Simulation summary

Crystal & Space group & Method & Remark & Compression modulus [GPa] & experimental value \\
\hline
scandium aluminum indium oxide (ScAl2InO6) & R3, no. 146 & MACE-MPA-0+D3(BJ) (machine-learned potential) & - & 197 & - \\
Ti-Fe-Co-Ga compound Ti2FeCo2Ga & Cmcm, no. 63 & SevenNet-0 (machine-learned potential) & - & 159 & - \\
InGaSSe & R3m & PBE+D3(BJ) & - & 30 & - \\
Na3Li3Cl4I2 & P2/m, no. 10 & PBEsol & - & 26 & - \\
CoIrNi2Si8 & R-3m & PBEsol & - & 174 & - \\
Ga2PSb & C2 & r²SCAN & - & 67 & - \\
Ga6PNAs3Sb & Cm, no. 8 & PET-MAD-S 1.6 (machine-learned potential) & - & 72 & - \\
hafnium titanium carbide (Hf2TiC3) & P2/m, no. 10 & SevenNet-l3i5 (machine-learned potential) & - & 236 & - \\
ordered Ta1.5Nb0.5O5 & Pm, no. 6 & MACE-MPA-0 (machine-learned potential) & doubtful: it relaxed to a cell whose proportions differ from the given one's by over 8% & 39 & - \\
ZnSiS3 & Cc, no. 9 & PBEsol & - & 36 & - \\
ordered Sn3Ge1.5Si0.5Pb & C2, no. 5 & PET-OMat-S (machine-learned potential) & - & 39 & - \\
ordered Sc0.5In0.5N & P3m1, no. 156 & PET-OMAD-S (machine-learned potential) & - & 139 & - \\
Hf3TaC4 & P-43m & PBEsol & - & 185 & - \\
Co-Ir compound CoIr & P4/mmm, no. 123 & PET-OMat-S (machine-learned potential) & - & 222 & - \\
RuNiAl6 & P-6m2 & LDA & - & 140 & - \\
ScAl3O6 & R3 & SevenNet-l3i5 (machine-learned potential) & - & 209 & - \\
Be3ZnSTeSe2 & Cm, no. 8 & PBE & - & 68 & - \\
TaNbC2 & P-6m2 & MACE-MPA-0 (machine-learned potential) & - & 335 & - \\
rock-salt GaAs & Fm-3m & PBE & - & 72 & GaAs (cubic, F-43m): bulk modulus = 75 GPa \\
Nb-Cr-Ga compound Nb5CrGa2 & P-4m2, no. 115 & PET-OMat-S (machine-learned potential) & - & 142 & - \\
sodium lithium sulfide (NaLiS) & F-43m, no. 216 & PBE & - & 34 & - \\
ordered Ta0.5Nb0.5WSi4 & P-1, no. 2 & PBEsol & - & 209 & - \\
YSc4AlIn2N8 & Pm, no. 6 & SevenNet-l3i5 (machine-learned potential) & - & 165 & - \\
Hf3Rh3SiGe2 & P-6 & PET-MAD-S 1.6 (machine-learned potential) & - & 160 & - \\